{"formula": "non-crystalline InGaZnO₄", "case": "O atom (bonded to 1 Ga and 2 Zn at 1.83 to 2.05 Å), sample 6, generated by quenching, no defect introduced", "xc": "r²SCAN with semicore states", "remark": "such values missed their lab check; a learned potential made the glass", "C_Q (e²qQ/h) of ¹⁷O [MHz]": 3.86}